Calculated properties

Calculations on the reaction Zn-O-H* + TiCl4 → Zn-O-TiCl3* + HCl (next cycle's ligand exchange; following O-H* + ZnMe2 → O-ZnMe* + CH4 and then O-ZnMe* + H2O → O-Zn(OH)* + CH4; the grafted Zn is bonded to one O and one OH of the surface) on α-cristobalite SiO2(101) with 4.9 single silanols per nm² (1.63 nm² cell) with HSE06-D3(BJ)//r2SCAN+rVV10 (remark: r2SCAN+rVV10 missed its lab check on barriers; other bonds change too) yield a forward energy barrier from the beginning of the minimum-energy path of 1.00 eV, a ΔE‡ relative to separated reactants of -0.70 eV, an activation barrier for the reverse reaction, starting from the adsorbed products of 0.18 eV and an overall barrier E_b (biggest climb from any state to a downstream state, up to and including desorption) of 1.12 eV.